First-principles data

1. Eu₂CN₂Cl₂(100) slab (C2/m, monoclinic), 4.7 Å thick film: HSE12 ionization potential 4.5 eV
2. Ba2Ag2AsSb (P-6m2), (11-20) surface, 9.4 Å film: r2SCAN+D3(BJ)-ATM ionization potential 3.6 eV
3. Pt₃VS₃Se₅ (Cm, monoclinic), nanosheet, 2L: GAM (remark: doubtful) ionization potential 5.3 eV
4. Sn₂HfGeO₈(010) slab (Cmmm, orthorhombic), 10.0 Å thick film: vdW-DF3-opt2 ionization potential 7.4 eV
5. ordered W₀.₂Mo₀.₈S₂ (Cm, monoclinic), nanosheet, 2L: HSE06+D3(BJ) (remark: doubtful) ionization potential 5.9 eV
6. ordered W₀.₅Mo₀.₅S₀.₅Se₁.₅, neutral vacant selenium site (site 1 of 3) in a sheet, cell size N_atoms = 36: r2SCAN (remark: doubtful) ionization potential 5.7 eV
7. CsGdTe4 (P4/nbm), (100) surface, 10.2 Å film: HSE06 ionization potential 4.8 eV
8. ordered Cd₀.₂Zn₀.₈S₀.₆Te₀.₄(010) slab (Imm2, orthorhombic), 6.1 Å thick film: r2SCAN+D3(BJ) ionization potential 5.0 eV